One impact of a neutral 15 eV Ar atom on clean Ru(0001) surface (arriving at 90° to the surface plane, directed at a point 0.1 Å from the center of the broadest gap among the uppermost atoms, line of approach 1.46 and 1.58 Å from two top ruthenium atoms, target at 0 K, depths beneath the host's outermost atom, negative toward the vacuum) was studied in r²SCAN molecular dynamics (remark: one trajectory, not a mean), where its potential energy change ΔV at 56.7 fs along the trajectory equals 7.31 eV, its potential energy change ΔV at 76 fs along the trajectory equals 8.36 eV, its potential energy change ΔV at 91.2 fs along the trajectory equals 7.79 eV, its potential energy change ΔV at 105.4 fs along the trajectory equals 6.88 eV, its potential energy change ΔV at 119.4 fs along the trajectory equals 7.37 eV and its potential energy change ΔV at 133.4 fs along the trajectory equals 7.24 eV. The reaction O-H* + HfCp(NMe2)3 → O-Hf(C5H5)(NMe2)2* + HNMe2 (HfCp(NMe2)3 = (cyclopentadienyl)tris(dimethylamido)hafnium) on amorphous SiO₂ surface with an OH density of 4.1 nm⁻² (supercell area of 1.45 nm²) was studied in r²SCAN+rVV10 (remark: one patch of a glass that a learned potential made; the slab has a lower form), where its d_Hf-O (new bond, product state) equals 2.07 Å.